First-principles data

Pb2PtBr8 in C2/m by HSE06 => calculated lowest direct bandgap 2.23 eV, calculated band gap including spin-orbit coupling 1.97 eV, calculated spin-orbit-corrected direct band-gap energy 2.18 eV